Calculated properties

We ran hybrid DFT (HSE06) on interstitial C near the interface of SiO2 on 4H-SiC(11-20) (2.2 Å into the amorphous SiO2 from interface 1, bonded to 1 O + 1 Si at charge +2, bonded to 1 O + 2 Si at charge -2) (remark: one site in one model; includes a wider rearrangement of the stack; this method missed its lab check) and found that its vertical transition level for charge +1 to 0 above the VBM of 4H-SiC is 1.21 eV, its structural relaxation energy after vertical charging, q = +1 to q = 0 is 0.89 eV, its vertical transition level for charge 0 to +1 above the VBM of 4H-SiC is -0.14 eV, its structural relaxation energy after vertical charging, q = 0 to q = +1 is 0.46 eV and its ΔQ (+1/0) is 1.4 amu^½ Å.